Calculated properties

Formula, Symmetry, Functional, Remark, Result
"Si:B (N_B = 10^19.23 cm⁻³, T_growth = 900 °C)", -, VASP (PBEsol with hybrid band edges), an upper limit, log10 of the compensating charge per cm³ 12
Ir–Si(110) contact with 3 ML of ZnS inserted at the interface, -, our DFT code (PBE), -, electron barrier 0.684 eV; log10 of the density of mid-gap states 12.54 per eV and cm²; work of separation 1.02 J/m²
"NbN on nitride planes Al·Al·Al·Al·Al·Al·Al·Al·Al·Al·Al on GaN at −0.5% strain, In in channel plane 4", -, our DFT code (PBE), planes in order from the GaN, sheet density 29.3 10¹²/cm²; mean barrier height 1.62 eV; least buckling of a nitride plane 0.58 Å; depth of the electron gas 7.86 Å; subband splitting 1.04 eV
cubic PbCs2Cl6, Fm-3m, HSE06 hybrid DFT, -, calculated band gap 2.44 eV
tetragonal CoY2, I4/mcm, r2SCAN meta-GGA, -, net magnetic moment 0.00 μB/atom
"(Li, Ag)-codoped Cu2O (10^17.41 and 10^20.3 cm⁻³, respectively) grown at 1100 °C with anion share 1 under a hydrogen partial pressure of 10^0 bar and post-annealed at 490 °C", -, HSE06 with PBEsol spin-orbit shift, "hydrogen from H2 or its compound with the anion, whichever gives it the lower chemical potential", acceptor level 0.145 eV
Sc2Pt2Hg, P4mm, r2SCAN+rVV10, -, formation energy -0.98 eV/atom
"TiN: the TiN(001) surface with 1 N, 1 Si and 1 Ti added, structure de82ad", -, our DFT code (PBEsol), -, energy from the start 3.08 eV